DFT results

formula; space group; functional; plasma frequency [eV]; Fermi velocity vF (rms) [×10⁵ m/s]; ρλ [×10⁻¹⁶ Ω m²]; lowest free-carrier plasma energy [eV]; maximum plasma frequency [eV]; ρλ product along the best axis [×10⁻¹⁶ Ω m²]
YAgGa₆; P4/mmm, tetragonal; DFT (r2SCAN); 4.40; 9.02; 24.4; 3.53; 4.78; 21.0